Relaxed structures from a DFT study of B on Ga's site at the threading edge (a-type) dislocation in GaN (P63mc)

They can include metastable forms and reference structures, such as a clean host or a free molecule. Learned potentials proposed many of the starting structures, and made any amorphous part.

The defect in the dipole's cell (BGa339N340, charge -1), relaxed in r2SCAN:
680
Lattice="27.1054 0 -0.0001 1.511 27.6512 -0.0001 0 0 10.3674" pbc="T T T"
Ga 22.859 1.598 0
Ga 26.249 1.758 0.001
Ga 2.558 1.941 0
Ga 4.121 4.738 0.001
Ga 7.871 4.75 0.001
Ga 19.522 7.014 -0.001
Ga 22.716 7.04 -0.001
Ga 17.973 9.812 0.001
Ga 21.07 9.782 0.002
Ga 14.911 9.945 0
Ga 24.158 9.863 0.005
Ga 11.895 10.126 0.001
Ga 27.188 10.053 0.005
Ga 3.008 10.379 -0.001
Ga 19.515 12.557 0.001
Ga 22.569 12.585 0.005
Ga 25.58 12.777 0.005
Ga 13.498 12.894 -0.001
Ga 1.437 13.063 0.004
Ga 10.524 13.12 0.001
Ga 4.447 13.267 0.003
Ga 7.511 13.284 0.002
Ga 24.007 15.482 0.005
Ga 26.972 15.777 0.007
Ga 12.075 15.86 0.001
Ga 2.889 15.976 0.007
Ga 9.042 16.012 0.004
Ga 5.964 16.055 0.005
Ga 25.322 18.488 0.018
Ga 13.694 18.602 0.001
Ga 1.267 18.688 0.011
Ga 10.619 18.745 0.003
Ga 4.375 18.798 0.007
Ga 7.503 18.816 0.005
Ga 18.892 21.057 0.02
Ga 23.186 21.129 0.006
Ga 26.509 21.345 0
Ga 2.662 21.495 0.005
Ga 9.116 21.544 0.001
Ga 5.895 21.562 0.003
Ga 21.039 23.677 0.002
Ga 24.555 23.912 0.008
Ga 27.959 24.108 0.004
Ga 10.81 24.228 -0.001
Ga 4.204 24.25 0.002
Ga 7.51 24.29 0.001
Ga 22.721 26.482 0.001
Ga 15.953 26.64 0.001
Ga 26.145 26.667 0.004
Ga 2.449 26.85 0.002
Ga 12.56 26.835 -0.001
Ga 5.84 27 0
N 17.977 9.824 1.946
N 21.073 9.793 1.947
N 24.161 9.877 1.949
N 14.908 9.958 1.947
N 11.878 10.142 1.946
N 27.203 10.066 1.947
N 3.031 10.381 1.928
N 8.942 10.415 1.927
N 5.986 10.651 1.904
N 19.521 12.58 1.937
N 22.557 12.615 1.941
N 16.505 12.719 1.939
N 25.568 12.794 1.944
N 13.505 12.912 1.943
N 1.427 13.074 1.942
N 10.53 13.132 1.94
N 4.432 13.295 1.934
N 7.523 13.313 1.933
N 21.005 15.354 1.923
N 18.055 15.466 1.916
N 23.996 15.501 1.936
N 15.075 15.679 1.939
N 26.959 15.793 1.948
N 12.082 15.876 1.943
N 2.877 15.993 1.945
N 9.052 16.029 1.943
N 5.964 16.068 1.944
N 22.409 18.176 1.904
N 19.555 18.333 1.94
N 16.673 18.422 1.923
N 13.674 18.617 1.942
N 7.504 18.821 1.949
N 10.615 18.756 1.946
N 23.326 21.136 1.947
N 15.506 21.287 1.929
N 12.312 21.446 1.949
N 26.572 21.351 1.946
N 19.522 1.519 1.964
N 16.201 1.574 1.964
N 22.856 1.57 1.966
N 12.833 1.731 1.964
N 26.251 1.731 1.965
N 2.563 1.918 1.967
N 9.43 1.923 1.966
N 6 2.092 1.973
N 17.885 4.275 1.96
N 21.163 4.264 1.96
N 24.469 4.34 1.962
N 14.595 4.366 1.961
N 0.727 4.503 1.965
N 11.253 4.529 1.964
N 4.167 4.714 1.973
N 7.825 4.727 1.972
N 19.524 7.014 1.955
N 22.729 7.039 1.956
N 16.326 7.075 1.955
N 13.126 7.211 1.956
N 25.949 7.155 1.957
N 2.088 7.369 1.955
N 9.897 7.409 1.954
N 5.209 7.8 1.954
N 6.779 7.807 1.954
N 25.33 18.505 1.954
N 1.271 18.699 1.951
N 4.376 18.802 1.951
N 18.808 20.89 1.971
N 2.682 21.489 1.955
N 9.112 21.539 1.953
N 5.9 21.555 1.955
N 21.04 23.593 1.985
N 17.554 23.784 1.966
N 24.567 23.88 1.973
N 14.14 24.049 1.959
N 27.97 24.087 1.964
N 4.207 24.23 1.962
N 10.809 24.211 1.96
N 7.511 24.273 1.961
N 19.357 26.432 1.97
N 22.715 26.441 1.973
N 15.963 26.598 1.966
N 26.146 26.634 1.967
N 2.45 26.821 1.965
N 12.562 26.808 1.962
N 5.837 26.975 1.967
N 9.185 26.971 1.966
Ga 17.854 0.649 2.591
Ga 21.193 0.657 2.592
Ga 14.487 0.798 2.59
Ga 24.587 0.823 2.594
Ga 0.892 1.008 2.595
Ga 11.093 0.998 2.592
Ga 4.312 1.178 2.591
Ga 7.686 1.176 2.59
Ga 16.223 3.425 2.591
Ga 19.521 3.369 2.592
Ga 22.829 3.418 2.592
Ga 12.892 3.575 2.591
Ga 26.184 3.569 2.593
Ga 2.482 3.757 2.597
Ga 9.506 3.766 2.595
Ga 5.998 3.97 2.597
Ga 17.91 6.118 2.592
Ga 21.133 6.106 2.593
Ga 14.69 6.21 2.591
Ga 24.37 6.18 2.593
Ga 0.524 6.338 2.593
Ga 11.455 6.371 2.59
Ga 3.815 6.534 2.594
Ga 8.177 6.55 2.593
Ga 16.403 8.916 2.595
Ga 19.518 8.852 2.595
Ga 22.645 8.876 2.597
Ga 25.748 8.991 2.598
Ga 13.326 9.054 2.595
Ga 1.693 9.193 2.599
Ga 10.291 9.241 2.597
Ga 4.607 9.555 2.592
Ga 7.376 9.568 2.591
Ga 21.051 11.621 2.596
Ga 17.977 11.656 2.594
Ga 24.116 11.711 2.598
Ga 14.947 11.802 2.592
Ga 27.14 11.907 2.597
Ga 11.943 11.992 2.593
Ga 2.999 12.202 2.596
Ga 8.969 12.236 2.594
Ga 5.982 12.406 2.595
Ga 19.502 14.394 2.592
Ga 22.546 14.435 2.597
Ga 16.503 14.553 2.586
Ga 25.562 14.626 2.598
Ga 13.517 14.758 2.591
Ga 1.425 14.906 2.598
Ga 10.523 14.965 2.593
Ga 4.438 15.1 2.598
Ga 7.501 15.118 2.597
Ga 20.976 17.147 2.592
Ga 18.045 17.27 2.588
Ga 23.972 17.309 2.605
Ga 15.111 17.52 2.59
Ga 26.918 17.629 2.605
Ga 12.104 17.715 2.592
Ga 2.852 17.817 2.599
Ga 5.946 17.891 2.597
Ga 9.045 17.854 2.595
Ga 16.953 20.228 2.598
Ga 25.085 20.33 2.6
Ga 13.851 20.45 2.582
Ga 1.121 20.526 2.593
Ga 4.311 20.632 2.593
Ga 10.686 20.588 2.588
Ga 7.503 20.652 2.592
Ga 19.214 22.793 2.605
Ga 22.912 22.93 2.616
Ga 15.764 23.102 2.588
Ga 26.335 23.167 2.598
Ga 2.574 23.319 2.593
Ga 12.431 23.278 2.587
Ga 5.87 23.39 2.592
Ga 9.145 23.375 2.59
Ga 21.032 25.511 2.594
Ga 17.624 25.653 2.586
Ga 24.479 25.721 2.593
Ga 14.213 25.884 2.589
Ga 27.895 25.919 2.594
Ga 4.174 26.071 2.592
Ga 7.51 26.118 2.59
Ga 10.841 26.054 2.589
B 19.399 19.666 2.668
Ga 22.259 19.834 2.801
N 19.551 19.713 4.06
N 17.914 6.123 4.546
N 21.127 6.113 4.547
N 14.714 6.211 4.544
N 24.345 6.186 4.546
N 0.443 6.332 4.543
N 11.538 6.36 4.541
N 3.558 6.496 4.523
N 8.438 6.512 4.523
N 19.515 8.845 4.54
N 16.405 8.905 4.538
N 22.639 8.869 4.54
N 13.341 9.037 4.537
N 25.734 8.977 4.539
N 1.657 9.172 4.535
N 10.332 9.219 4.534
N 4.535 9.541 4.505
N 7.45 9.554 4.504
N 17.968 11.635 4.533
N 21.052 11.604 4.534
N 24.129 11.686 4.536
N 14.933 11.776 4.534
N 27.152 11.884 4.537
N 11.937 11.971 4.536
N 2.998 12.194 4.527
N 8.974 12.23 4.526
N 5.984 12.37 4.515
N 19.496 14.362 4.522
N 22.574 14.392 4.527
N 16.478 14.512 4.524
N 25.59 14.593 4.534
N 13.504 14.736 4.534
N 1.441 14.89 4.537
N 10.514 14.951 4.534
N 4.449 15.08 4.532
N 7.494 15.099 4.531
N 21.04 17.056 4.492
N 18.026 17.201 4.503
N 24.017 17.269 4.526
N 15.109 17.502 4.532
N 26.938 17.611 4.544
N 12.097 17.699 4.538
N 2.865 17.803 4.541
N 9.039 17.841 4.539
N 5.948 17.881 4.54
N 16.915 20.256 4.538
N 25.137 20.335 4.543
N 13.828 20.448 4.539
N 1.148 20.526 4.547
N 4.319 20.633 4.547
N 10.676 20.585 4.544
N 7.502 20.652 4.546
N 17.852 0.675 4.559
N 21.197 0.686 4.559
N 14.48 0.835 4.554
N 24.59 0.86 4.556
N 0.892 1.041 4.558
N 11.091 1.028 4.556
N 4.316 1.214 4.562
N 7.68 1.209 4.561
N 16.224 3.443 4.552
N 19.521 3.388 4.553
N 22.827 3.441 4.553
N 12.898 3.595 4.552
N 26.176 3.592 4.554
N 2.469 3.775 4.561
N 9.519 3.781 4.56
N 5.998 4.033 4.573
N 22.249 19.877 4.604
N 19.192 22.893 4.558
N 22.924 22.965 4.579
N 15.757 23.132 4.555
N 26.341 23.193 4.564
N 2.577 23.34 4.556
N 12.426 23.295 4.552
N 5.871 23.405 4.553
N 9.142 23.388 4.551
N 21.039 25.54 4.57
N 17.609 25.712 4.553
N 24.486 25.767 4.558
N 14.206 25.921 4.553
N 27.899 25.957 4.557
N 4.179 26.101 4.557
N 7.509 26.14 4.555
N 10.834 26.081 4.555
Ga 4.883 7.716 5.088
Ga 7.109 7.727 5.088
Ga 19.6 18.124 5.091
Ga 18.68 21.061 5.068
Ga 19.523 1.54 5.182
Ga 16.197 1.597 5.181
Ga 22.859 1.598 5.183
Ga 12.83 1.759 5.181
Ga 26.25 1.761 5.184
Ga 2.559 1.944 5.184
Ga 9.433 1.947 5.182
Ga 5.999 2.127 5.18
Ga 17.885 4.285 5.181
Ga 21.161 4.277 5.182
Ga 14.6 4.376 5.179
Ga 24.462 4.355 5.181
Ga 0.709 4.515 5.179
Ga 11.271 4.538 5.176
Ga 4.122 4.739 5.185
Ga 7.871 4.751 5.184
Ga 19.522 7.014 5.183
Ga 22.716 7.039 5.183
Ga 16.337 7.072 5.181
Ga 13.17 7.204 5.179
Ga 25.905 7.152 5.181
Ga 1.942 7.356 5.182
Ga 10.045 7.395 5.18
Ga 17.973 9.81 5.185
Ga 21.07 9.781 5.186
Ga 14.909 9.94 5.184
Ga 24.158 9.861 5.188
Ga 27.19 10.049 5.188
Ga 11.894 10.125 5.184
Ga 3.009 10.377 5.182
Ga 8.967 10.411 5.181
Ga 5.987 10.573 5.171
Ga 19.516 12.555 5.185
Ga 22.57 12.584 5.188
Ga 16.489 12.689 5.182
Ga 25.584 12.769 5.189
Ga 13.496 12.89 5.183
Ga 1.438 13.061 5.187
Ga 10.523 13.119 5.184
Ga 4.447 13.266 5.186
Ga 7.511 13.283 5.186
Ga 21.027 15.294 5.184
Ga 18.031 15.413 5.185
Ga 24.024 15.47 5.192
Ga 15.066 15.657 5.178
Ga 26.977 15.773 5.189
Ga 12.071 15.859 5.185
Ga 2.893 15.975 5.19
Ga 9.041 16.011 5.188
Ga 5.965 16.054 5.188
Ga 22.449 18.134 5.213
Ga 16.692 18.412 5.172
Ga 25.345 18.496 5.185
Ga 13.674 18.605 5.183
Ga 1.284 18.69 5.192
Ga 10.61 18.746 5.187
Ga 4.382 18.798 5.19
Ga 7.503 18.816 5.188
Ga 23.434 21.153 5.2
Ga 15.466 21.303 5.193
Ga 26.61 21.362 5.197
Ga 2.697 21.501 5.189
Ga 9.107 21.546 5.185
Ga 12.298 21.453 5.183
Ga 5.903 21.564 5.187
Ga 21.055 23.647 5.198
Ga 17.525 23.87 5.184
Ga 24.579 23.933 5.195
Ga 14.132 24.084 5.182
Ga 27.975 24.123 5.189
Ga 10.804 24.234 5.183
Ga 4.211 24.256 5.186
Ga 7.51 24.293 5.184
Ga 19.353 26.464 5.181
Ga 22.724 26.478 5.183
Ga 15.95 26.644 5.181
Ga 26.151 26.675 5.187
Ga 12.556 26.84 5.183
Ga 2.453 26.856 5.186
Ga 5.841 27.004 5.184
Ga 9.179 26.998 5.182
N 19.572 18.139 7.017
N 18.572 21.125 7.028
N 19.523 1.524 7.148
N 16.199 1.579 7.148
N 22.858 1.574 7.149
N 12.828 1.739 7.147
N 26.253 1.734 7.149
N 9.428 1.925 7.15
N 17.885 4.276 7.143
N 21.164 4.266 7.144
N 24.47 4.34 7.145
N 14.594 4.368 7.144
N 0.728 4.503 7.148
N 11.251 4.532 7.147
N 19.524 7.013 7.138
N 22.73 7.038 7.139
N 16.325 7.075 7.138
N 13.125 7.211 7.14
N 25.95 7.153 7.14
N 2.089 7.368 7.138
N 9.896 7.41 7.138
N 5.21 7.799 7.138
N 6.779 7.807 7.138
N 17.976 9.821 7.13
N 21.074 9.789 7.131
N 24.164 9.871 7.132
N 14.906 9.955 7.131
N 11.877 10.142 7.13
N 27.206 10.061 7.131
N 3.032 10.38 7.112
N 8.942 10.415 7.11
N 5.986 10.651 7.088
N 19.522 12.571 7.12
N 22.566 12.599 7.124
N 16.5 12.71 7.125
N 25.577 12.783 7.129
N 13.505 12.912 7.128
N 1.431 13.071 7.126
N 10.529 13.132 7.123
N 4.434 13.294 7.118
N 7.523 13.312 7.117
N 21.028 15.317 7.106
N 18.042 15.441 7.118
N 24.02 15.48 7.126
N 15.075 15.68 7.122
N 26.971 15.788 7.131
N 12.081 15.876 7.127
N 2.884 15.992 7.129
N 9.053 16.029 7.127
N 5.967 16.068 7.128
N 22.487 18.125 7.123
N 16.679 18.436 7.115
N 25.367 18.506 7.131
N 13.673 18.619 7.126
N 1.29 18.7 7.134
N 4.385 18.803 7.134
N 7.507 18.821 7.133
N 10.615 18.756 7.131
N 23.525 21.19 7.14
N 15.466 21.3 7.145
N 12.301 21.448 7.137
N 2.699 21.492 7.143
N 9.11 21.54 7.139
N 5.905 21.556 7.14
N 14.129 24.061 7.143
N 27.977 24.094 7.149
N 4.21 24.233 7.147
N 10.806 24.214 7.144
N 7.511 24.275 7.145
N 15.949 26.623 7.147
N 2.453 26.824 7.149
N 12.558 26.814 7.146
N 9.184 26.972 7.15
N 2.564 1.919 7.151
N 5.999 2.093 7.157
N 4.168 4.714 7.156
N 7.824 4.728 7.156
N 26.617 21.353 7.151
N 21.039 23.615 7.17
N 17.513 23.863 7.151
N 24.584 23.909 7.158
N 19.355 26.444 7.153
N 22.719 26.451 7.155
N 26.152 26.643 7.151
N 5.837 26.976 7.151
Ga 19.933 19.957 7.605
Ga 22.166 19.976 7.619
Ga 18.069 17.274 7.744
Ga 16.978 20.263 7.749
Ga 17.855 0.657 7.773
Ga 21.194 0.663 7.775
Ga 14.48 0.813 7.775
Ga 24.589 0.828 7.778
Ga 0.893 1.01 7.779
Ga 11.091 1.002 7.776
Ga 4.312 1.179 7.775
Ga 7.685 1.177 7.774
Ga 16.223 3.428 7.774
Ga 19.522 3.373 7.775
Ga 22.83 3.421 7.776
Ga 12.889 3.58 7.775
Ga 26.185 3.57 7.777
Ga 2.483 3.758 7.781
Ga 9.505 3.768 7.779
Ga 5.998 3.971 7.781
Ga 17.91 6.119 7.776
Ga 21.134 6.107 7.777
Ga 14.69 6.211 7.775
Ga 24.37 6.18 7.777
Ga 0.525 6.338 7.776
Ga 11.454 6.372 7.774
Ga 3.816 6.534 7.778
Ga 8.177 6.551 7.777
Ga 16.402 8.915 7.778
Ga 19.518 8.851 7.779
Ga 22.646 8.874 7.78
Ga 25.751 8.988 7.782
Ga 13.325 9.053 7.779
Ga 1.696 9.191 7.784
Ga 10.291 9.241 7.781
Ga 4.608 9.554 7.776
Ga 7.376 9.568 7.775
Ga 21.053 11.618 7.778
Ga 17.977 11.654 7.777
Ga 24.123 11.702 7.781
Ga 14.944 11.799 7.777
Ga 27.146 11.901 7.781
Ga 11.943 11.992 7.776
Ga 3.002 12.2 7.78
Ga 8.97 12.236 7.778
Ga 5.984 12.406 7.779
Ga 19.508 14.389 7.771
Ga 22.564 14.418 7.777
Ga 16.495 14.545 7.773
Ga 25.578 14.613 7.782
Ga 13.518 14.761 7.773
Ga 1.434 14.903 7.781
Ga 10.524 14.964 7.777
Ga 4.443 15.098 7.782
Ga 7.503 15.117 7.781
Ga 21.015 17.12 7.751
Ga 24.017 17.3 7.784
Ga 15.121 17.528 7.767
Ga 26.938 17.627 7.78
Ga 12.106 17.715 7.775
Ga 2.863 17.815 7.783
Ga 5.951 17.89 7.781
Ga 9.047 17.853 7.779
Ga 25.117 20.322 7.796
Ga 13.841 20.45 7.775
Ga 1.142 20.525 7.784
Ga 4.319 20.632 7.78
Ga 10.683 20.588 7.775
Ga 7.505 20.652 7.778
Ga 19.159 22.871 7.752
Ga 22.934 22.932 7.781
Ga 15.754 23.118 7.767
Ga 26.339 23.169 7.776
Ga 2.576 23.321 7.777
Ga 12.428 23.28 7.771
Ga 5.871 23.391 7.776
Ga 9.144 23.376 7.774
Ga 21.036 25.523 7.77
Ga 17.607 25.697 7.775
Ga 24.484 25.735 7.78
Ga 14.209 25.894 7.774
Ga 27.896 25.923 7.779
Ga 4.175 26.072 7.776
Ga 7.51 26.119 7.775
Ga 10.839 26.055 7.774
N 17.851 0.68 9.742
N 21.198 0.688 9.743
N 14.481 0.833 9.74
N 24.587 0.855 9.741
N 0.889 1.037 9.742
N 11.092 1.025 9.74
N 4.316 1.211 9.746
N 7.681 1.207 9.745
N 16.223 3.444 9.736
N 19.521 3.389 9.737
N 22.828 3.441 9.737
N 12.897 3.594 9.737
N 26.175 3.59 9.738
N 2.468 3.773 9.745
N 9.52 3.78 9.744
N 17.914 6.124 9.73
N 21.127 6.114 9.73
N 14.714 6.212 9.728
N 24.345 6.186 9.73
N 0.443 6.331 9.727
N 11.538 6.361 9.726
N 3.557 6.496 9.707
N 8.438 6.512 9.707
N 19.515 8.847 9.724
N 16.405 8.907 9.722
N 22.639 8.87 9.724
N 13.343 9.04 9.721
N 25.733 8.979 9.723
N 1.655 9.174 9.719
N 10.332 9.22 9.718
N 4.534 9.542 9.689
N 7.45 9.555 9.688
N 17.967 11.638 9.716
N 21.051 11.605 9.718
N 24.129 11.688 9.721
N 14.939 11.784 9.719
N 27.148 11.89 9.722
N 11.94 11.974 9.72
N 2.997 12.196 9.711
N 8.975 12.231 9.71
N 5.984 12.371 9.699
N 19.497 14.361 9.703
N 22.572 14.392 9.712
N 16.493 14.535 9.712
N 25.579 14.608 9.721
N 13.512 14.742 9.718
N 1.436 14.894 9.721
N 10.517 14.953 9.718
N 4.447 15.082 9.717
N 7.495 15.1 9.716
N 21.007 17.048 9.687
N 18.097 17.271 9.689
N 23.978 17.304 9.719
N 15.14 17.512 9.712
N 26.914 17.617 9.727
N 12.112 17.702 9.722
N 2.853 17.807 9.727
N 9.044 17.844 9.723
N 5.946 17.883 9.725
N 20.259 19.871 9.655
N 21.816 19.886 9.684
N 17.142 20.251 9.72
N 13.897 20.443 9.733
N 28.189 20.523 9.74
N 4.3 20.633 9.735
N 10.698 20.585 9.731
N 7.503 20.652 9.732
N 19.21 22.887 9.748
N 15.78 23.124 9.735
N 26.312 23.178 9.743
N 2.565 23.334 9.74
N 12.437 23.289 9.735
N 5.867 23.402 9.737
N 9.145 23.386 9.736
N 17.613 25.71 9.746
N 24.475 25.754 9.748
N 14.212 25.912 9.739
N 27.891 25.946 9.743
N 4.176 26.097 9.742
N 7.509 26.137 9.74
N 10.837 26.077 9.74
N 5.998 4.032 9.757
N 24.94 20.313 9.755
N 22.873 22.956 9.753
N 21.036 25.558 9.75
Ga 4.882 7.716 10.272
Ga 7.109 7.727 10.272
Ga 18.053 15.445 10.348
Ga 22.399 18.149 10.343
Ga 15.576 21.283 10.346
Ga 19.523 1.542 10.366
Ga 16.196 1.599 10.365
Ga 12.831 1.757 10.366
Ga 9.434 1.944 10.366
Ga 5.999 2.126 10.364
Ga 17.885 4.286 10.365
Ga 21.161 4.277 10.366
Ga 14.599 4.377 10.363
Ga 24.462 4.355 10.365
Ga 0.708 4.514 10.363
Ga 11.271 4.538 10.361
Ga 16.337 7.073 10.365
Ga 13.171 7.205 10.363
Ga 25.905 7.153 10.366
Ga 1.942 7.357 10.366
Ga 10.045 7.396 10.364
Ga 8.967 10.412 10.365
Ga 5.987 10.574 10.354
Ga 16.496 12.701 10.365
Ga 21.024 15.288 10.365
Ga 15.072 15.664 10.364
Ga 19.637 18.167 10.364
Ga 16.722 18.42 10.351
Ga 12.335 21.447 10.365
Ga 17.541 23.858 10.364
Ga 14.145 24.071 10.365
Ga 19.353 26.472 10.365
Ga 9.18 26.995 10.366
